HgCd5S3Se3 (space group P3m1, trigonal) was studied in DD-r2SCANH, where its calculated widest gap near the Fermi level equals 1.362 eV and its calculated gap between filled and empty levels equals 1.362 eV. InRh4Hf3 (space group R-3m, rhombohedral) was studied in HSE12, where its density of states within about 0.4 eV of the Fermi level equals 0.448 states/eV per atom. Within PET-OMat-S (machine-learned potential), RhCa8 (space group Fm-3m, cubic) (remark: without LO-TO splitting) is found to have a highest zone-center phonon frequency of 210 cm-1. A (11-20) slab of V3HfC4 (space group R-3m, rhombohedral) (4.5 Å film) was studied in BLYP, where its density of states within about 0.2 eV of the Fermi level equals 0.611 states/eV per atom.